{"formula": "Heusler GaTiRu₂", "sg": "Fm3̄m, #225", "case": "(110)-oriented surface, slab: large", "xc": "RPBE", "adsorption energy of Cl by RPBE [eV]": -1.56, "adsorption energy of OH by RPBE [eV]": -0.65, "adsorption energy of Cl less that of OH by RPBE [eV]": -0.906}
{"formula": "ordered Ga₀.₅Al₀.₅Sb", "sg": "I4̄2d, #122", "xc": "DFT (r2SCAN)", "bulk modulus [GPa]": 55}